Computed values

AgAlSTe (#9) by r2SCAN meta-GGA → formation energy -0.65 eV per atom
AuSnAs (#160) by SCAN (remark: doubtful: it includes the strain energy of another functional's geometry) → formation energy -0.01 eV per atom